the RPA on parting layers (on PBEsol's orbitals, with r²SCAN+D4's spacing and relaxation) predicts that BiSiTe$_3$ in P$\bar{3}$1m has an exfoliation energy by the RPA of 15.4 meV/Å². r²SCAN, from the Fermi surface predicts that Ta$_4$CN in C2/m has a mean plasma frequency of 5.53 eV. r²SCAN+rVV10 predicts that Cu(CO)(HSO₄) in P2₁/c, no. 14 has a net moment of 0.00 μB/atom. DFT (r2SCAN) gives Ba3MoO6 in P21/c a net moment of 0.00 μB/atom. DFT (r2SCAN) gives MnCo7 in Im-3m an energy of formation of -0.07 eV/atom. r²SCAN+rVV10 predicts that a (121) slab of Sr$_2$F$_5$ in Ibam has a surface energy of 0.65 J/m2. r²SCAN+rVV10 gives Sn$_3$MnGe$_8$Te$_{12}$ in Cm a volume of 28.4 Å³/atom. HSE06+D3 predicts that SnMgF$_4$ in C2 has an energy of formation of -2.96 eV/atom. DFT (r2SCAN) gives a (101) slab of Ta$_5$B$_6$ in Cmmm a surface energy of 3.09 J/m2. a hydrogen-like model (on r²SCAN+rVV10's band mass) gives interstitial Mg in CdI2-type SiS2 in P-3m1 (remark: a hydrogen-like estimate) a defect's donor level, below the conduction-band bottom of 0.06 eV and a defect's deepest level, from the nearer band edge of 0.23 eV. r²SCAN, of the electrons alone, at long wavelengths gives CaLu2O4 in Pnma a refractive index of 1.998 and a birefringence of 0.060. RPBE predicts that a (111) slab of W$_3$TaB$_4$ in Pmm2 has an adsorption energy of H by RPBE of -0.147 eV. the study of adsorption in HSE06 (starting from r²SCAN's structures) predicts that the (01-12) surface of Sc3Hf5N8 in R-3m (remark: on one of two sides that nearly tie) has an adsorption energy of H by HSE06 of -0.596 eV. hybrid DFT (HSE06) gives YSr$_2$SbO$_6$ in P2$_1$/c a volume of 14.0 Å³/atom. r²SCAN+rVV10 gives TiZr$_4$Pb$_5$O$_{15}$ in Cm a volume of 14.2 Å³/atom. DFT (r2SCAN) predicts that Cr$_3$AlMn$_2$S$_8$ in R$\bar{3}$m has a bulk modulus of 89 GPa.